| Compound | Space group | Method | Result |
|---|---|---|---|
| ReO₂Cl₃ | Pnnm, no. 58 | r²SCAN+rVV10 | nearest-neighbour Re–O distance 1.68 Å; nearest-neighbour Re–Cl distance 2.27 Å |
| Ba₃Mg₂In₂ | Pbcm, no. 57 | r²SCAN | nearest-neighbour Mg–In distance 3.00 Å; nearest-neighbour Ba–In distance 3.56 Å |
| PbCrTcO₆ | P312, no. 149 | r²SCAN | nearest-neighbour Tc–O distance 1.89 Å; nearest-neighbour Cr–O distance 1.93 Å; nearest-neighbour Pb–O distance 2.50 Å |
| Ca₄AlGe₃ | Pmm2, no. 25 | r²SCAN | nearest-neighbour Al–Ge distance 2.57 Å; shortest Ge–Ge distance 2.60 Å; nearest-neighbour Ca–Ge distance 3.10 Å |
| C₁₃H₁₁N₃O₂ | Cc, no. 9 | r²SCAN+rVV10 | nearest-neighbour H–N distance 1.03 Å; nearest-neighbour C–H distance 1.08 Å; nearest-neighbour O–N distance 1.24 Å; nearest-neighbour C–N distance 1.29 Å; shortest C–C distance 1.37 Å |
| AuSeBr | Pnma, no. 62 | r²SCAN+rVV10 | nearest-neighbour Au–Se distance 2.47 Å; nearest-neighbour Au–Br distance 2.49 Å |
| ScOF | Pnma, no. 62 | r²SCAN | nearest-neighbour Sc–O distance 2.10 Å; nearest-neighbour Sc–F distance 2.14 Å |
| Cs₃ErY₂Te₆ | C2/m, no. 12 | r²SCAN+rVV10 | nearest-neighbour Er–Te distance 3.08 Å; nearest-neighbour Y–Te distance 3.10 Å; nearest-neighbour Cs–Te distance 3.76 Å |